Calculated properties

According to DFT (LDA), cubic ZrVCr₄ (F4̄3m) has a B0 of 233 GPa.